At the DFT-r2SCAN level, Ba2N2Cl in C2/c shows a mean distance from Cl to its 6 nearest neighbours of 3.303 Å. According to DFT-PBEsol, monoclinic RbTlIn₂Cl₄ (rubidium thallium indium chloride) in P2/m, monoclinic has a mean distance from Cl to its 6 nearest neighbours of 3.179 Å. According to DFT-HSE06, Sr4PSbCl2 in P2/m has a mean distance from Cl to its 6 nearest neighbours of 3.310 Å.